Computed values

α-aluminium oxide, complex of Cu in an interstitial position and a substitutional La impurity at the Al site, charge 0, spin 1/2, about C1 symmetry, nucleus: O with 4 Al at 1.85 to 1.99 Å, 2.4 Å from the atom with the most spin | DD-PBE0 on HSE06 geometries (remark: this charge is never the stable one) | ¹⁷O isotropic hyperfine coupling constant: -70.7 MHz | axial component of the ¹⁷O hyperfine tensor, (A∥ − A_iso)/2: -8.04 MHz | ¹⁷O quadrupolar coupling constant CQ: 2.47 MHz | Voronoi spin population of the atom: 0.056 electrons
monoclinic HfO2 in P21/c, S on O's site next to Y on Hf's site, charge 0, spin 1/2, on the O site with 3 Hf at a mean 2.08 Å, about C1 symmetry, nucleus: O with 3 Hf at 2.08 to 2.15 Å, 2.56 Å from the atom with the most spin | HSE06 (remark: this charge is never the stable one) | ¹⁷O isotropic hyperfine coupling constant: -8.03 MHz | axial component of the ¹⁷O hyperfine tensor, (A∥ − A_iso)/2: -5.47 MHz | ¹⁷O quadrupolar coupling constant CQ: -1.40 MHz | asymmetry parameter of the electric-field-gradient (EFG) tensor: 0.88 | Voronoi spin population of the atom: 0.032 electrons | site-projected net spin of s character (PAW sphere): 0.001 electrons
ordered Hf0.5Zr0.5O2 in Pc, complex of a substitutional Y impurity at the Hf site and a substitutional Al impurity at the Zr site, polar orthorhombic phase, Hf and Zr in alternate (001) planes, charge -1, spin 1/2, about C1 symmetry, nucleus: O with 1 Al at 1.92 Å, 1 Zr at 2.40 Å and 1 Y at 2.43 Å, with the most spin | HSE06 (remark: this charge is never the stable one) | ¹⁷O isotropic hyperfine coupling constant: -49.4 MHz | axial component of the ¹⁷O hyperfine tensor, (A∥ − A_iso)/2: -124 MHz | ¹⁷O quadrupolar coupling constant CQ: -13.6 MHz | asymmetry parameter of the electric-field-gradient (EFG) tensor: 0.31 | Voronoi spin population of the atom: 0.820 electrons | site-projected net spin of s character (PAW sphere): 0.012 electrons
monoclinic zirconium oxide in P2_1/c, complex of an O vacancy and a substitutional Nb impurity at the Zr site, charge -1, spin 1, on the O site with 4 Zr at a mean 2.21 Å, about C1 symmetry, nucleus: O with 2 Zr at 2.01 to 2.09 Å and 1 Nb at 2.14 Å, 2.14 Å from the atom with the most spin | HSE06 | ¹⁷O isotropic hyperfine coupling constant: 2.57 MHz | axial component of the ¹⁷O hyperfine tensor, (A∥ − A_iso)/2: -1.52 MHz | ¹⁷O quadrupolar coupling constant CQ: -1.36 MHz | asymmetry parameter of the electric-field-gradient (EFG) tensor: 0.39 | Voronoi spin population of the atom: 0.070 electrons | site-projected net spin of s character (PAW sphere): -0.001 electrons